DFT results

compound; case; method; remark; result
clean W(110); "reaction Hf(NMe2)4 → C8H23HfN4* + H* (by C-H scission; Hf(NMe2)4 = tetrakis(dimethylamido)hafnium) at a full inhibitor layer of (dimethylamino)dimethyl(octyl)silane (bound by SiMe2(nOct)(NMe2) → SiC11H26N* + CH3*; 1.3 per nm²), simulation cell cross-section 1.48 nm²"; rev-vdW-DF2//r2SCAN+rVV10; not checked against measurements; "ΔE‡ relative to the separated reactants 0.40 eV; ΔETS, inhibited minus uninhibited surface, each at its best site 3.44 eV"
bare (100) face of TiN; "reaction Mo(CO)6 → Mo(CO)5* + CO* at a full inhibitor layer of 3-hexyne (bound by hexyne → C6H9* + ½ H2; 2.8 per nm²), simulation cell cross-section 1.78 nm²"; optB88-vdW//r2SCAN+rVV10; "not checked against measurements; from a constrained structure, not a true saddle"; "ΔE‡ relative to the separated reactants 0.66 eV; ΔETS, inhibited minus uninhibited surface, each at its best site 1.48 eV"
monoclinic HfO2(-111) hydroxylated to 2.3 OH/nm² at terminal sites and 2.3 OH/nm² at bridging sites; reaction MoCl5 → MoCl4* + Cl*, simulation cell cross-section 1.31 nm²; HSE06-D3(BJ)//r2SCAN+rVV10; "r2SCAN+rVV10 missed its lab check on barriers; a higher saddle may lie on the way; an unconfirmed saddle; other bonds change too; the saddle covers only part of the step; the saddle may be that of another motion"; ΔE‡ relative to the separated reactants -3.33 eV
clean Ru(0001); "reaction C4H11O3Si* + H2O → Si(nBu)(OH)3 + OH* at a full inhibitor layer of butyltrihydroxysilane (bound by Si(nBu)(OH)3 → SiC4H11O3* + ½ H2; 5.1 per nm²), simulation cell cross-section 1.57 nm²"; r2SCAN+rVV10; "this method missed its lab check on layers' densities and losses; a lower path may exist"; ΔE‡ relative to the separated reactants 0.54 eV
clean Cu(111); "reaction C8H17S* + H2 → OctSH + H* at a full inhibitor layer of 1-octanethiol (bound by OctSH → C8H17S* + ½ H2; 6.1 per nm²), simulation cell cross-section 1.48 nm²"; RPBE//r2SCAN+rVV10; "r2SCAN+rVV10 missed its lab check on layers' densities and losses; a higher saddle may lie on the way"; "ΔE‡ relative to the separated reactants 1.45 eV; maximum activation energy from any minimum along the reaction path 0.63 eV"
amorphous SiO2 with 4.1 OH per nm²; "reaction O-H* + CoCp(CO)2 → O-Co(CO)2* + CpH (CoCp(CO)2 = dicarbonyl(cyclopentadienyl)cobalt) at a full inhibitor layer of bis(dimethylamino)dimethylsilane (bound by SiMe2(NMe2)2 + H* → SiC4H12N* + C2H7N; 2.1 per nm²), less one molecule per cell,, 1.45 nm² cell"; ωB97M-V//r2SCAN+rVV10; "not checked against measurements; one patch of a glass that a learned potential made; the reference layer relaxed to a lower form; the slab has a lower form"; "ΔE‡ relative to the separated reactants 1.63 eV; ETS − EIS, with the adsorbed state as initial state (IS) 2.35 eV; ΔETS, inhibited minus uninhibited surface, each at its best site 0.58 eV; reaction energy from the separated reactants to the adsorbed products 0.53 eV; ΔE, separated reactants → separated products 0.97 eV"